First-principles data

Formula & System & Theory & Remark & Lower limit of log_10[R_uptake(Ru(0001))/R_uptake(SiO₂)] at 250 °C & Upper limit of the log10 uptake-rate ratio Ru(0001)/SiO₂ at 250 °C \\
\hline
bare Ru(0001) versus amorphous SiO2 with 4.1 OH per nm² & initial uptake of tricarbonyl(trimethylenemethane)ruthenium after the inhibitor (dimethylamino)trimethylsilane (100 Pa; a layer with a one-molecule gap in each cell wherever it stays), precursor at 10 Pa & transition-state theory on rev-vdW-DF2//r2SCAN+rVV10 (no better than guessing on published processes) & this method missed its lab check on sticking probabilities; first steps on ideal surfaces, not a film's selectivity; one patch of a glass that a learned potential made; the limits are for a further step that takes 1 s or no time; the reference surface relaxed to a lower form; the slab has a lower form; this approach missed its lab check on selectivity; uptake on Ru(0001) may be too high; uptake on SiO2 is rough & 16.8 & 19.3 \\